Simulation summary

compound & system & functional & remark & Ru 3d5/2 BE (vs. E_F, one-point calibration to experiment) [eV] & Ru 3d5/2 CLS relative to the substrate component [eV] \\
\hline
Ru(0001)-p(2×2)-O (θ = 1/4, hcp sites) & surface Ru atom (bonded to 2 H, O and 9 Ru; 1.1 Å below the adsorbate-free surface's top heavy atom) beside reacted AsH3 (split into As (on Ru) and 3 × H (on Ru)), at a coverage of 0.99/nm² & PBEsol ΔSCF on r2SCAN+rVV10 geometries & its lab check passed, but had no case like this; other products may be lower & 279.99 & -0.01 \\